| crystal | space group | system | functional | remark | result | experimental value |
|---|---|---|---|---|---|---|
| VPt<sub>3</sub> | P6<sub>3</sub>/mmc | FM state | LDA | - | D(E) averaged from about 0.2 eV below to about 0.2 eV above E<sub>F</sub> 1.236 states/eV per atom; electron spin polarization in an energy window around E<sub>F</sub> 6.70 %; largest local spin magnetic moment μ<sub>spin</sub> 0.279 μB | VPt3 (phase not stated): ordered moment = 1 μB (for V, 1.7 K, atomically ordered) |
| PtPd2NiGe4 | Pm | +4.5% uniaxial strain along [001], other dimensions held | r2SCAN | - | D(E) averaged from about 0.2 eV below to about 0.2 eV above E<sub>F</sub> 0.329 states/eV per atom; energy relative to the unstrained structure 17.47 meV per atom; uniaxial stress (tension positive) 7.682 GPa | - |
| Tl<sub>2</sub>PBi | I-42d | shear strain of +3% between the [001] and [110] directions | HSE06 | - | D(E) averaged from about 0.2 eV below to about 0.2 eV above E<sub>F</sub> 0.046 states/eV per atom | - |
| Rb | I4<sub>1</sub>/amd | - | LDA | - | D(E) averaged from about 0.2 eV below to about 0.2 eV above E<sub>F</sub> 0.821 states/eV per atom; ⟨v<sub>F</sub>⟩ 6.575 10⁵ m/s; structural energy difference ΔE relative to the bcc phase 59.20 meV per atom | - |
| NpRh<sub>2</sub>Ge<sub>2</sub> | I4/mmm | - | TASK | - | D(E) averaged from about 0.2 eV below to about 0.2 eV above E<sub>F</sub> 0.876 states/eV per atom; electron spin polarization in an energy window around E<sub>F</sub> 59.18 %; largest local spin magnetic moment μ<sub>spin</sub> 4.084 μB | - |
| TaMnCu<sub>6</sub> | P4/mmm | at the lattice parameters of TaMnNi<sub>6</sub> | rVV10 | - | D(E) averaged from about 0.2 eV below to about 0.2 eV above E<sub>F</sub> 1.016 states/eV per atom; electron spin polarization in an energy window around E<sub>F</sub> -32.55 %; largest local spin magnetic moment μ<sub>spin</sub> 3.478 μB; orbital magnetic moment of the most magnetic element 0.013 μB | - |
| TaOF<sub>2</sub> | P4/mmm | - | MS0 | - | D(E) averaged from about 0.2 eV below to about 0.2 eV above E<sub>F</sub> 0.430 states/eV per atom; ⟨v<sub>F</sub>⟩ 4.661 10⁵ m/s | - |
| Ca<sub>2</sub>PdAu<sub>3</sub>In<sub>2</sub> | P3m1 | 2 GPa | r²SCAN+SOC | - | D(E) averaged from about 0.2 eV below to about 0.2 eV above E<sub>F</sub> 0.453 states/eV per atom | - |
| β-MoNi<sub>4</sub> | - | under uniaxial strain of -1.5% in the [110] direction | r2SCAN | - | D(E) averaged from about 0.2 eV below to about 0.2 eV above E<sub>F</sub> 0.989 states/eV per atom; energy relative to the unstrained structure 1.898 meV per atom; uniaxial stress (tension positive) -3.275 GPa | - |
| UPdSn | P6/mmm | - | LDA | - | D(E) averaged from about 0.2 eV below to about 0.2 eV above E<sub>F</sub> 1.986 states/eV per atom | - |
| Y2Au4In3 | P-3m1 | - | PBEsol | - | D(E) averaged from about 0.2 eV below to about 0.2 eV above E<sub>F</sub> 0.372 states/eV per atom | - |
| Mn<sub>3</sub>Cu | Pmmn | - | mBEEF | doubtful | D(E) averaged from about 0.2 eV below to about 0.2 eV above E<sub>F</sub> 0.718 states/eV per atom; electron spin polarization in an energy window around E<sub>F</sub> -39.26 %; largest local spin magnetic moment μ<sub>spin</sub> 3.009 μB | - |
| MoZn<sub>5</sub> | P-62m | - | MS-B86bl | - | D(E) averaged from about 0.2 eV below to about 0.2 eV above E<sub>F</sub> 0.459 states/eV per atom | - |
| CaNi<sub>2</sub>AlAs | I-4m2 | - | AM05 | - | D(E) averaged from about 0.2 eV below to about 0.2 eV above E<sub>F</sub> 0.542 states/eV per atom | - |
| CdPt2Al | P4/mmm | on the lattice of MgPt2Al | MS-PBEl | - | D(E) averaged from about 0.2 eV below to about 0.2 eV above E<sub>F</sub> 0.334 states/eV per atom; ⟨v<sub>F</sub>⟩ 6.970 10⁵ m/s | - |
| ZnP<sub>2</sub> | R3m | +0.5% equibiaxial strain in (11-20) | LDA | - | D(E) averaged from about 0.2 eV below to about 0.2 eV above E<sub>F</sub> 0.323 states/eV per atom; ⟨v<sub>F</sub>⟩ 9.466 10⁵ m/s; energy relative to the unstrained structure 0.446 meV per atom; average of the two in-plane principal stresses (tension taken as positive) 0.951 GPa | - |
| Sn<sub>2</sub>N<sub>2</sub>Se | P6<sub>3</sub>/mmc | - | BEEF-vdW | - | D(E) averaged from about 0.2 eV below to about 0.2 eV above E<sub>F</sub> 0.248 states/eV per atom | - |
| InAg<sub>2</sub>Sn<sub>4</sub> | C2/m | - | HSE06 | - | D(E) averaged from about 0.2 eV below to about 0.2 eV above E<sub>F</sub> 0.411 states/eV per atom | - |
| UReB<sub>3</sub> | P6<sub>3</sub>/mmc | under uniaxial strain of +1.6% in the [11-20] direction | rMS-RPBEl | - | D(E) averaged from about 0.2 eV below to about 0.2 eV above E<sub>F</sub> 0.712 states/eV per atom; energy relative to the unstrained structure 4.681 meV per atom; uniaxial stress (tension positive) 8.168 GPa | - |
| AgSbTe<sub>2</sub> | Cmmm | - | AM05 | - | D(E) averaged from about 0.2 eV below to about 0.2 eV above E<sub>F</sub> 0.409 states/eV per atom | - |
| Sc4Pt3Zn | P4/mmm | -0.8% biaxial strain in the (001) plane | SG4 | - | D(E) averaged from about 0.2 eV below to about 0.2 eV above E<sub>F</sub> 0.582 states/eV per atom; average of the two in-plane principal stresses (tension taken as positive) -1.647 GPa | - |
| NbPtIn | P-62m | - | AM05 | - | D(E) averaged from about 0.2 eV below to about 0.2 eV above E<sub>F</sub> 0.808 states/eV per atom | - |
| Pd<sub>3</sub>TeSe<sub>5</sub> | R3 | - | LDA | - | D(E) averaged from about 0.2 eV below to about 0.2 eV above E<sub>F</sub> 0.437 states/eV per atom | - |
| Zr<sub>5</sub>Cd<sub>2</sub>C<sub>3</sub> | R-3m | - | optB86b-vdW | - | D(E) averaged from about 0.2 eV below to about 0.2 eV above E<sub>F</sub> 0.506 states/eV per atom | - |
| Cd<sub>2</sub>ZnTe<sub>3</sub> | Immm | - | r²SCAN+rVV10 | - | D(E) averaged from about 0.2 eV below to about 0.2 eV above E<sub>F</sub> 0.429 states/eV per atom | - |
| NbWGe | P4/nmm | - | vdW-DF2 | - | D(E) averaged from about 0.2 eV below to about 0.2 eV above E<sub>F</sub> 0.708 states/eV per atom | - |
| Y<sub>2</sub>CoNi<sub>4</sub>Ge<sub>3</sub> | P-4m2 | - | mBEEF | - | D(E) averaged from about 0.2 eV below to about 0.2 eV above E<sub>F</sub> 0.578 states/eV per atom; electron spin polarization in an energy window around E<sub>F</sub> -20.40 %; largest local spin magnetic moment μ<sub>spin</sub> 1.889 μB | - |
| NiCu3Ru5 | Imm2 | - | LDA | - | D(E) averaged from about 0.2 eV below to about 0.2 eV above E<sub>F</sub> 0.958 states/eV per atom | - |
| ordered Ta<sub>0.5</sub>Nb<sub>0.5</sub>Pd<sub>3</sub> | P-6m2 | - | optB88-vdW | - | D(E) averaged from about 0.2 eV below to about 0.2 eV above E<sub>F</sub> 0.526 states/eV per atom | - |
| Mn<sub>3</sub>Ge | I4/mmm | - | vdW-DF-cx | - | D(E) averaged from about 0.2 eV below to about 0.2 eV above E<sub>F</sub> 0.652 states/eV per atom; ⟨v<sub>F</sub>⟩ 2.644 10⁵ m/s; electron spin polarization in an energy window around E<sub>F</sub> -52.54 %; largest local spin magnetic moment μ<sub>spin</sub> 2.574 μB | ordered moment = 3.3 μB (D0_22, for Mn, 298 K, composition Mn3.4Ge, site I, alternative solution) |
| TaS<sub>2</sub> | R-3m | under uniaxial strain of +2% in the [0001] direction | r²SCAN+D3(BJ) | - | D(E) averaged from about 0.2 eV below to about 0.2 eV above E<sub>F</sub> 0.501 states/eV per atom; energy relative to the unstrained structure 1.012 meV per atom; uniaxial stress (tension positive) 0.888 GPa | - |
| Ag<sub>2</sub>Te<sub>3</sub> | Fdd2 | shear strain of +3.6% between the [001] and [100] directions | optB88-vdW | - | D(E) averaged from about 0.2 eV below to about 0.2 eV above E<sub>F</sub> 0.070 states/eV per atom | - |